Formula & System & Functional & Remark & Trap energy above the monoclinic HfO$_{2}$ valence band, +1/0 transition [eV] & Trap energy above the monoclinic HfO$_{2}$ valence band, 0/-1 transition [eV] \\
\hline
an O vacancy with added H near the interface of monoclinic HfO2(001) on amorphous SiO2 & 0.7 Å into the monoclinic HfO2 from interface 1 & HSE06 hybrid DFT & one site in one model; a metastable level; includes a wider rearrangement of the stack; its rebonding leaves an atom further out short of a bond; this method missed its lab check & 4.99 & 4.52 \\